compound; symmetry; case; functional; result
Bi₄SOSe₂Cl₄; Cm; uniaxial ε_[001] = +4.5%, ε⊥ = 0; r²SCAN+D3(BJ); lowest optical phonon frequency at Γ (imaginary shown as negative) -36.74 cm^-1
Ba-Eu-Zn compound BaEu₃Zn₂; P4mm; -; r²SCAN; lowest optical phonon frequency at Γ (imaginary shown as negative) 33.72 cm^-1
Sc3PdAg2; P4/mmm; -; PET-OMat-S (machine-learned potential); lowest optical phonon frequency at Γ (imaginary shown as negative) 71.06 cm^-1
Ba₂CuAgCd₂S₅; Cm; under biaxial strain of +1.5% in the (001) plane; MACE-MPA-0+D3(BJ) (machine-learned potential); lowest optical phonon frequency at Γ (imaginary shown as negative) 41.23 cm^-1
ordered InTeBr₀.₅I₀.₅; Cm; -; r²SCAN+D3(BJ); lowest optical phonon frequency at Γ (imaginary shown as negative) 21.14 cm^-1
CoPt8; I4/mmm; -; GGA-PBEsol; lowest optical phonon frequency at Γ (imaginary shown as negative) 93.22 cm^-1
NiCuAl; Cmcm; +2.4% biaxial strain in the (010) plane; PET-OMat-S (machine-learned potential); lowest optical phonon frequency at Γ (imaginary shown as negative) 48.34 cm^-1
ordered Al₁.₅Ga₀.₅S₂Se; Cm; -; GGA-PBEsol; "lowest optical phonon frequency at Γ (imaginary shown as negative) 54.55 cm^-1; average ε∞ 5.107; isotropically averaged refractive index n(λ → ∞) 2.260"